Relaxed structures from a DFT study of CHC(C)CC adsorbed on Al/Ru-terminated RuAl(110)

They can include metastable forms and reference structures, such as a clean host or a free molecule. Learned potentials proposed many of the starting structures, and made any amorphous part.

A slab (Al32C5HRu32), relaxed in rev-vdW-DF2 with the first 32 atoms held:
70
Lattice="10.3674 0 0 -3.4558 9.7744 0 0 0 22.5" pbc="T T F"
Ru 0.864 1.222 6
Al 3.456 1.222 6
Ru 6.048 1.222 6
Al 8.639 1.222 6
Al 0 3.665 6
Ru 2.592 3.665 6
Al 5.184 3.665 6
Ru 7.776 3.665 6
Ru -0.864 6.109 6
Al 1.728 6.109 6
Ru 4.32 6.109 6
Al 6.912 6.109 6
Al -1.728 8.553 6
Ru 0.864 8.553 6
Al 3.456 8.553 6
Ru 6.048 8.553 6
Al 0 0 8.116
Ru 2.592 0 8.116
Al 5.184 0 8.116
Ru 7.776 0 8.116
Ru -0.864 2.444 8.116
Al 1.728 2.444 8.116
Ru 4.32 2.444 8.116
Al 6.912 2.444 8.116
Al -1.728 4.887 8.116
Ru 0.864 4.887 8.116
Al 3.456 4.887 8.116
Ru 6.048 4.887 8.116
Ru -2.592 7.331 8.116
Al 0 7.331 8.116
Ru 2.592 7.331 8.116
Al 5.184 7.331 8.116
Ru 0.874 1.213 10.226
Al 3.452 1.23 10.212
Ru 6.064 1.192 10.242
Al 8.688 1.256 10.177
Al 0.02 3.654 10.22
Ru 2.596 3.666 10.225
Al 5.163 3.665 10.239
Ru 7.797 3.706 10.168
Ru -0.864 6.091 10.212
Al 1.725 6.126 10.248
Ru 4.316 6.104 10.234
Al 6.9 6.123 10.2
Al -1.736 8.525 10.214
Al 3.421 8.504 10.194
Ru 0.847 8.556 10.207
Ru 6.026 8.568 10.222
Al 7.031 2.521 12.093
Ru 0.816 4.868 12.315
Al 3.362 4.969 12.315
Al 5.23 7.269 12.32
Ru 7.777 7.252 12.298
Al -3.378 9.68 12.321
Ru 4.441 9.701 12.305
Ru -0.899 9.763 12.294
Al 5.051 0.001 12.36
Ru 4.3 2.419 12.416
Al 1.731 2.461 12.35
Ru 5.994 4.838 12.432
Al 8.626 4.833 12.396
Al -0.005 7.314 12.353
Ru 2.617 7.489 12.441
Ru 9.468 2.329 12.505
C 5.806 3.288 13.628
C 8.231 1.356 13.675
C 5.843 1.955 13.835
C 3.135 9.229 13.863
C 6.865 0.919 14.03
H 3.455 8.587 14.696

A slab (Al32C5HRu32), relaxed in rev-vdW-DF2 with the first 32 atoms held:
70
Lattice="10.3674 0 0 -3.4558 9.7744 0 0 0 22.5" pbc="T T F"
Ru 0.864 1.222 6
Al 3.456 1.222 6
Ru 6.048 1.222 6
Al 8.639 1.222 6
Al 0 3.665 6
Ru 2.592 3.665 6
Al 5.184 3.665 6
Ru 7.776 3.665 6
Ru -0.864 6.109 6
Al 1.728 6.109 6
Ru 4.32 6.109 6
Al 6.912 6.109 6
Al -1.728 8.553 6
Ru 0.864 8.553 6
Al 3.456 8.553 6
Ru 6.048 8.553 6
Al 0 0 8.116
Ru 2.592 0 8.116
Al 5.184 0 8.116
Ru 7.776 0 8.116
Ru -0.864 2.444 8.116
Al 1.728 2.444 8.116
Ru 4.32 2.444 8.116
Al 6.912 2.444 8.116
Al -1.728 4.887 8.116
Ru 0.864 4.887 8.116
Al 3.456 4.887 8.116
Ru 6.048 4.887 8.116
Ru -2.592 7.331 8.116
Al 0 7.331 8.116
Ru 2.592 7.331 8.116
Al 5.184 7.331 8.116
Al 3.469 1.216 10.206
Ru 6.067 1.201 10.218
Ru 0.895 1.252 10.17
Al 8.662 1.289 10.179
Al 5.161 3.646 10.211
Al -0.013 3.684 10.233
Ru 2.576 3.661 10.218
Ru 7.766 3.669 10.219
Ru -0.863 6.119 10.231
Al 1.733 6.105 10.237
Ru 4.315 6.091 10.206
Al 6.927 6.102 10.204
Al -1.719 8.538 10.247
Al 3.422 8.503 10.193
Ru 6.029 8.571 10.225
Ru 0.863 8.543 10.255
Al -0.013 0.178 12.112
Al 5.307 7.169 12.246
Al 5.09 0.032 12.324
Ru 7.693 0.113 12.282
Ru 4.24 2.425 12.301
Al 6.801 2.47 12.31
Ru 6.07 4.819 12.289
Ru 0.884 4.867 12.332
Al 0.115 7.287 12.346
Al 1.674 2.428 12.395
Al -1.694 4.887 12.351
Al 3.454 4.896 12.366
Ru 7.779 7.3 12.409
Ru -0.936 9.716 12.449
Ru 9.419 2.392 12.507
Ru 2.825 7.47 12.55
C -2.366 9.006 13.62
C 4.165 8.447 13.661
C 6.723 8.591 13.795
C 8.7 0.922 13.919
C 5.4 9.191 14.007
H 8.129 1.382 14.739

A slab (Al32C5HRu32), relaxed in rev-vdW-DF2 with the first 32 atoms held:
70
Lattice="10.3674 0 0 -3.4558 9.7744 0 0 0 22.5" pbc="T T F"
Ru 0.864 1.222 6
Al 3.456 1.222 6
Ru 6.048 1.222 6
Al 8.639 1.222 6
Al 0 3.665 6
Ru 2.592 3.665 6
Al 5.184 3.665 6
Ru 7.776 3.665 6
Ru -0.864 6.109 6
Al 1.728 6.109 6
Ru 4.32 6.109 6
Al 6.912 6.109 6
Al -1.728 8.553 6
Ru 0.864 8.553 6
Al 3.456 8.553 6
Ru 6.048 8.553 6
Al 0 0 8.116
Ru 2.592 0 8.116
Al 5.184 0 8.116
Ru 7.776 0 8.116
Ru -0.864 2.444 8.116
Al 1.728 2.444 8.116
Ru 4.32 2.444 8.116
Al 6.912 2.444 8.116
Al -1.728 4.887 8.116
Ru 0.864 4.887 8.116
Al 3.456 4.887 8.116
Ru 6.048 4.887 8.116
Ru -2.592 7.331 8.116
Al 0 7.331 8.116
Ru 2.592 7.331 8.116
Al 5.184 7.331 8.116
Ru 0.861 1.191 10.21
Al 3.498 1.202 10.216
Ru 6.056 1.22 10.212
Al 8.629 1.235 10.18
Ru 2.62 3.702 10.154
Al 5.205 3.668 10.21
Ru 7.785 3.686 10.211
Ru -0.869 6.096 10.25
Al 1.716 6.104 10.235
Ru 4.317 6.1 10.22
Al 6.911 6.127 10.225
Al 3.445 8.526 10.22
Ru 6.035 8.543 10.195
Ru 0.852 8.553 10.226
Al -0.007 3.668 10.252
Al -1.724 8.529 10.253
Al 1.867 2.446 12.016
Al 10.196 0.024 12.227
Ru 7.72 0.081 12.272
Al 6.863 2.517 12.339
Ru 6.041 4.928 12.301
Al 8.598 4.93 12.336
Al 0.058 7.261 12.337
Ru 2.6 7.258 12.319
Al 1.772 9.688 12.308
Ru 4.322 2.426 12.401
Ru 9.413 2.451 12.41
Al 3.46 4.849 12.395
Al 5.179 7.378 12.369
Ru 0.853 4.706 12.497
Ru -2.547 7.431 12.47
Ru -0.743 9.768 12.474
C 0.655 2.916 13.568
C -2.394 8.964 13.743
C 3.01 1.754 13.825
C 1.094 0.479 13.996
C 1.513 1.865 14.055
H 3.601 1.457 14.711
